Calculated properties

| compound | symmetry | system | functional | remark | result |
|---|---|---|---|---|---|
| cubic La1 Pd7 | Fm3̄m, cubic | Y_La center, 1 of 4 replaced | DFT-LDA | - | D(E) averaged from about 0.4 eV below to about 0.4 eV above EF 1.111 states/eV per atom |
| (100) tetragonal Cd1 Hg2 S4 Zn1 surface | I4̄2m, tetragonal | 11.5 Å thick film | r2SCAN meta-GGA | - | specific surface energy 0.69 J m⁻² |
| Ca3HfTi2Ir3Ga3 | Imm2 | - | AM05 | doubtful | effective mass of electrons 1.00 m_0 |
| CdHg2S2Se | C2 | Br substituting for Se, 1 in 4 | HSE06+D3(BJ) | doubtful: it includes the strain energy of another functional's geometry | substitutional energy 0.65 eV |
| orthorhombic Au1 La2 Mg4 Pd1 | Amm2, orthorhombic | Nᵢ× center, 32-atom supercell, referenced to the pure elements | r²SCAN+SOC | doubtful: it includes the strain energy of another functional's geometry | ΔEf -1.70 eV |
| (001) tetragonal Ag2 Ca1 Mg4 surface | P4₂/mnm, tetragonal | 4.5 Å thick film | HSE06 hybrid DFT | doubtful: it includes the strain energy of another functional's geometry | specific surface energy 0.78 J m⁻² |
| orthorhombic Mg1 Pd4 Pt1 | Cmmm, orthorhombic | V_Pd× center (site 1 of 2), 36-atom supercell | BEEF-vdW | - | D(E) averaged from about 0.4 eV below to about 0.4 eV above EF 0.931 states/eV per atom |
| VMo2CrN4 | P-6m2 | - | r²SCAN+rVV10 | - | volume 9.0 Å³/atom |
| (110) tetragonal Au4 Sc5 Zr1 surface | P4/mmm, tetragonal | 9.3 Å thick film | r2SCAN meta-GGA | - | specific surface energy 1.23 J m⁻² |
| (100) monoclinic Ge1 Pd1 Y2 surface | P2₁/m, monoclinic | 10.8 Å thick film | HSEsol | - | D(E) averaged from about 0.2 eV below to about 0.2 eV above EF 0.159 states/eV per atom |
| tetragonal Hf4 N4 Ta1 | I4/m, tetragonal | - | DFT (PBEsol) | - | calculated electronic band gap 0.00 eV |
| BSe | - | Si substituting for B in a sheet, 1 in 32 | r2SCAN meta-GGA | doubtful | electron work function 3.19 eV |
| monoclinic Al3 Ga2 In1 Sb6 | Cm, monoclinic | Hᵢ× center, 36-atom supercell | r2SCAN meta-GGA | - | max. displacement of host atoms 0.478 Å |
| monoclinic Ca2 Pd3 Sb2 | C2/m, monoclinic | V_Pd× center (6-fold site), 28-atom supercell | DFT (PBEsol) | - | D(E) averaged from about 0.4 eV below to about 0.4 eV above EF 0.445 states/eV per atom |
| trigonal Cd1 I2 | P3̄m1, trigonal | Te_I center (site 2 of 5), 1 of 30 replaced | r²SCAN+D3(BJ) | - | substitutional energy 2.07 eV |
| monoclinic Ge11 Si1 | C2, monoclinic | As_Si center, 1 of 4 replaced | HSE06 hybrid DFT | - | calculated maximum bandgap in the neighbourhood of the Fermi energy 0.701 eV; calculated E_LUMO − E_HOMO 0.000 eV |
| orthorhombic Nb13 Ti3 | Amm2, orthorhombic | Ta_Nb center (site 3 of 7), 1 of 26 replaced | r2SCAN meta-GGA | - | D(E) averaged from about 0.4 eV below to about 0.4 eV above EF 1.435 states/eV per atom |
| (112̄0) rhombohedral N1 Sc2 Y1 surface | R3̄m, rhombohedral | 4.9 Å thick film | HSE06 hybrid DFT | doubtful: it includes the strain energy of another functional's geometry | specific surface energy 1.27 J m⁻² |
| Nb3CoC4 | Pm-3m | - | HSE06 hybrid DFT | - | D(E) averaged from about 0.4 eV below to about 0.4 eV above EF 0.245 states/eV per atom; spin polarization near the Fermi level 17.84 %; GH 197.2 GPa; Hill-averaged Young's modulus 486.6 GPa; highest spin moment of any atom 1.320 Bohr magnetons; polycrystalline Poisson's ratio ν (Hill average) 0.234 |
| (112̄0) rhombohedral Er1 O2 Rb1 surface | R3̄m, rhombohedral | 5.2 Å thick film | DFT (PBEsol) | - | net magnetic moment μ 0.75 μB per atom |
| (001) orthorhombic Pb1 S2 surface | Pnnm, orthorhombic | 10.9 Å thick film | MACE-MPA-0 (machine-learned potential) | - | specific surface energy 0.23 J m⁻² |
| (010) monoclinic Al1 Cd1 Cu1 S3 surface | Cm, monoclinic | 5.7 Å thick film | HSE06 hybrid DFT | - | electron affinity 3.71 eV |
| monoclinic Ga4 Ni1 Sc1 | P2₁/m, monoclinic | Cd_Ga center (2-fold site), 1 of 16 replaced | GAM | - | D(E) averaged from about 0.4 eV below to about 0.4 eV above EF 0.332 states/eV per atom |
| tetragonal Au5 Hf3 | P4/mmm, tetragonal | - | r²SCAN+rVV10 | - | D(E) averaged from about 0.2 eV below to about 0.2 eV above EF 0.486 states/eV per atom |
| Cu1 Te2 Ti6 | - | slab cut parallel to the (101̄0) plane, slab thickness of about 12 Å, indexed in the ordered cell, Ti atoms nearest the surface replaced with V | DFT (PBEsol) | - | net magnetic moment μ 0.32 μB per atom |
| tetragonal Ir4 Sc1 Y3 | P4/mmm, tetragonal | - | PET-OMat-S (machine-learned potential) | - | lowest zone-center optical phonon frequency (negative if imaginary) 52.48 cm-1 |
| (110) tetragonal Ba1 Ca4 Zn1 surface | P4/mmm, tetragonal | 10.8 Å thick film | DFT-LDA | doubtful | D(E) averaged from about 0.2 eV below to about 0.2 eV above EF 1.304 states/eV per atom |
| monoclinic Ba3 Ga2 Zn4 | C2/m, monoclinic | Cd_Zn center (next to 2 Ga and 1 Zn), 1 of 12 replaced | r2SCAN meta-GGA | - | D(E) averaged from about 0.4 eV below to about 0.4 eV above EF 0.724 states/eV per atom |
| trigonal Cd1 Hg1 S1 Se1 | P3m1, trigonal | V_Se× center (site 2 of 3), 36-atom supercell, referenced to the pure elements | HSE06 hybrid DFT | doubtful: it includes the strain energy of another functional's geometry | ΔEf 1.99 eV |
| monoclinic As4 Cd1 Ge1 Pb1 Zn1 | C2, monoclinic | - | PET-MAD-S 1.6 (machine-learned potential) | - | volume 25.9 Å³/atom |
| orthorhombic ordered MgS₀.₆Te₀.₄ | Immm, orthorhombic | - | MS2 | doubtful: it includes the strain energy of another functional's geometry | ΔEf -1.23 eV atom⁻¹ |
| orthorhombic B1 Pd4 Pt2 | Fddd, orthorhombic | In_Pd center, 1 of 16 replaced | DFT (PBEsol) | - | D(E) averaged from about 0.4 eV below to about 0.4 eV above EF 0.770 states/eV per atom |